Ba2CuAu3P8 (C2)
functional: MACE-MPA-0 (machine-learned potential)
enthalpy of formation: -0.42 eV atom⁻¹

monoclinic SnHgAg$_{2}$S$_{2}$Se$_{2}$ (C2)
functional: PBEsol
enthalpy of formation: -0.23 eV atom⁻¹

beta-Sn$_{3}$N$_{4}$
functional: PBEsol+D3(BJ)
enthalpy of formation: 0.05 eV atom⁻¹

tetragonal NbTa$_{2}$Si$_{2}$ (P4/mbm)
functional: r2SCAN+rVV10
remark: doubtful: it includes the strain energy of another functional's geometry
enthalpy of formation: -0.63 eV atom⁻¹

orthorhombic Ni$_{2}$Sc$_{3}$Mg$_{2}$ (Cmmm)
functional: r2SCAN
enthalpy of formation: -0.27 eV atom⁻¹

cubic Ga$_{4}$Rh$_{4}$ZrHf$_{3}$Mg$_{4}$ (P$\bar{4}$3m)
functional: WC
remark: doubtful: it includes the strain energy of another functional's geometry
enthalpy of formation: -0.54 eV atom⁻¹

tetragonal Sn$_{4}$La$_{2}$NaKO$_{12}$ (I4/mmm)
functional: r2SCAN
enthalpy of formation: -2.38 eV atom⁻¹

rhombohedral Pb$_{4}$Sr$_{4}$S$_{4}$Te$_{3}$Se (R3m)
functional: HSE06
enthalpy of formation: -1.31 eV atom⁻¹